Calculations on indium monotelluride (#194) with HSE06+D3 yield a magnetic moment of 0.00 μ_B/atom. With GGA-PBEsol, we obtain for Ti3Se4 (#176) a magnetic moment of 0.00 μ_B/atom. With r2SCAN+rVV10, we obtain for Hg7Cd8ReTe8S8 (P1) a magnetic moment of 0.00 μ_B/atom. With r2SCAN+rVV10, we obtain for La4Bi2Te (#139) (remark: the magnetic order is undecided) a magnetic moment of 0.04 μ_B/atom. Calculations on LaBiO3 (R3c) with r²SCAN yield a magnetic moment of 0.00 μ_B/atom. With r²SCAN, we obtain for B2 PtAl a magnetic moment of 0.00 μ_B/atom. Calculations on CdInF5 (#15) with r²SCAN yield a magnetic moment of 0.00 μ_B/atom. With r²SCAN, we obtain for Ti2Pd9Pb (#123) a magnetic moment of 0.00 μ_B/atom. Calculations on La2SbN (P4/nmm) with r2SCAN+rVV10 yield a magnetic moment of 0.00 μ_B/atom. Calculations on Hf2AsP (#194) with r²SCAN yield a magnetic moment of 0.00 μ_B/atom. With r²SCAN, we obtain for MnGa2 (#123) a magnetic moment of 0.00 μ_B/atom. Calculations on Ag2CdGeTe2S2 (C2) with r2SCAN+rVV10 yield a magnetic moment of 0.00 μ_B/atom. Calculations on HfMn2Al5 (#139) with r²SCAN yield a magnetic moment of 0.70 μ_B/atom. With r²SCAN, we obtain for K2GeAs2 (#72) a magnetic moment of 0.00 μ_B/atom. With r²SCAN, we obtain for Ca3Pd4P4 (#47) a magnetic moment of 0.00 μ_B/atom. Calculations on TiFe5 (#216) with r²SCAN yield a magnetic moment of 1.93 μ_B/atom. Calculations on BeHgSi2P4 (#82) with HSE06 yield a magnetic moment of 0.00 μ_B/atom. Calculations on Tl2MgSnSe4 (#121) with r2SCAN+rVV10 yield a magnetic moment of 0.00 μ_B/atom. With GGA-PBEsol, we obtain for TmCuPb (#186) (remark: 4f moments left out) a magnetic moment of 0.00 μ_B/atom. Calculations on Ca3Ga2O6 (#14) with GGA-PBEsol yield a magnetic moment of 0.00 μ_B/atom. Calculations on Cd2GeAs4 (Pnma) with r²SCAN yield a magnetic moment of 0.00 μ_B/atom. Calculations on V2OsC (#194) with r²SCAN yield a magnetic moment of 0.00 μ_B/atom. With r2SCAN+rVV10, we obtain for Zn5Te4Se (#82) a magnetic moment of 0.00 μ_B/atom. With rev-vdW-DF2, we obtain for HfTeSe (P3m1) a magnetic moment of 0.00 μ_B/atom.